Calculated properties

Q: What does PBE+D3 give for orthorhombic Sn5GePb4 (space group No. 44) (remark: doubtful: it includes the strain energy of another functional's geometry)?
A: The enthalpy of formation is 0.19 eV per atom.

Task: estimate the SevenNet-0 (machine-learned potential) result for orthorhombic Cs2Tl2Br3Cl3 (space group No. 42).
Answer: enthalpy of formation -1.32 eV per atom

Q: What does PET-OMat-S (machine-learned potential) give for hexagonal ZnIn2TiN4 (space group No. 187)?
A: The enthalpy of formation is -0.27 eV per atom.

Q: What does PET-OMat-S (machine-learned potential) give for LiMo3S6 (space group P-3m1) (remark: doubtful: it includes the strain energy of another functional's geometry)?
A: The enthalpy of formation is -0.68 eV per atom.

Q: What does optB86b-vdW give for monoclinic Pt3Cd4 (space group No. 12) (remark: doubtful: it includes the strain energy of another functional's geometry)?
A: The enthalpy of formation is -0.16 eV per atom.

Task: estimate the DFT-PBEsol result for orthorhombic Pb2CGe (space group No. 31).
Answer: enthalpy of formation 0.96 eV per atom

Q: What does DFT (r2SCAN) give for tetragonal Ti8N5 (space group No. 115)?
A: The enthalpy of formation is -1.61 eV per atom.

Q: What does DFT-PBE give for cubic Ca3PbF8 (space group No. 221)?
A: The enthalpy of formation is -3.53 eV per atom.

Task: estimate the DFT-PBE result for ScYN2 (space group P3m1).
Answer: enthalpy of formation -1.66 eV per atom

Q: What does SevenNet-l3i5 (machine-learned potential) give for rhombohedral NaHTa2O6 (space group No. 146)?
A: The enthalpy of formation is -2.21 eV per atom.

Q: What does PBE+U give for tetragonal Sr2Mg9Gd2Au7 (space group No. 115)?
A: The enthalpy of formation is -0.50 eV per atom.

Q: What does DFT-PBEsol give for rhombohedral HfNbC2 (space group No. 166)?
A: The enthalpy of formation is -0.86 eV per atom.

Q: What does r2SCAN+rVV10 give for tetragonal Ba3Fe2O5S (space group No. 123) (remark: doubtful: it includes the strain energy of another functional's geometry)?
A: The enthalpy of formation is -2.32 eV per atom.

Task: estimate the DFT (LDA) result for trigonal InGaAlSb3 (space group No. 156).
Answer: enthalpy of formation -0.13 eV per atom

Task: estimate the PET-OMat-S (machine-learned potential) result for orthorhombic TaWCr2P4 (space group No. 38).
Answer: enthalpy of formation -0.52 eV per atom

Task: estimate the DFT (LDA) result for monoclinic TaNbMo2 (space group No. 10) (remark: doubtful: it includes the strain energy of another functional's geometry).
Answer: enthalpy of formation -0.06 eV per atom

Task: estimate the PBE+D3(BJ) result for hexagonal WTiSe2Te2 (space group No. 187).
Answer: enthalpy of formation -0.54 eV per atom

Q: What does PBE+D3(BJ) give for monoclinic GaB3N3Sb (space group No. 8)?
A: The enthalpy of formation is -0.11 eV per atom.

Task: estimate the DFT-PBEsol result for CuAu-ordered silver indium selenide.
Answer: enthalpy of formation -0.36 eV per atom
In experiments on AgInSe2 (I-42d), the formation enthalpy is -241.8 kJ/mol.

Task: estimate the DFT-PBEsol result for tetragonal Al2CH2 (space group No. 119).
Answer: enthalpy of formation 0.16 eV per atom

Q: What does DFT-PBE give for Mg3Ni3As4 (space group P-43m) (remark: doubtful: it includes the strain energy of another functional's geometry)?
A: The enthalpy of formation is -0.19 eV per atom.

Q: What does PBE+D3 give for cristobalite-type germanium dioxide (space group No. 92)?
A: The enthalpy of formation is -1.60 eV per atom.
Experimentally, GeO2 (amorphous) has a formation enthalpy of -128.4 kcal/mol (298 K).

Q: What does DFT (LDA) give for Y2GaP3 (space group P-6m2)?
A: The enthalpy of formation is -0.91 eV per atom.

Task: estimate the PET-MAD-S 1.6 (machine-learned potential) result for trigonal Au3InSn4 (space group No. 164).
Answer: enthalpy of formation -0.08 eV per atom

Task: estimate the DFT-PBE result for MnZn2Te3 (space group Imm2) (remark: not the ground state).
Answer: enthalpy of formation -0.34 eV per atom

Q: What does DFT-PBE give for tetragonal In2AsSb (space group No. 123)?
A: The enthalpy of formation is 0.02 eV per atom.

Task: estimate the DFT-PBEsol result for orthorhombic PbCdS2 (space group No. 38) (remark: doubtful: it includes the strain energy of another functional's geometry).
Answer: enthalpy of formation -0.40 eV per atom

Q: What does SCAN give for tetragonal Ba2ZrSnSe6 (space group No. 123) (remark: doubtful: it includes the strain energy of another functional's geometry)?
A: The enthalpy of formation is -1.37 eV per atom.

Task: estimate the DFT-PBE result for monoclinic Zr2TiSnS8 (space group No. 12) (33% unlike-species pairs, C2/m ordering).
Answer: enthalpy of formation -1.15 eV per atom

Task: estimate the DFT-PBE result for monoclinic cadmium hafnate (space group No. 8).
Answer: enthalpy of formation -2.37 eV per atom

Q: What does r2SCAN+D3(BJ) give for cubic SrOs4Sb12 (space group No. 204)?
A: The enthalpy of formation is -0.22 eV per atom.

Q: What does PBE+U give for double perovskite Ca2CoReO6?
A: The enthalpy of formation is -2.52 eV per atom.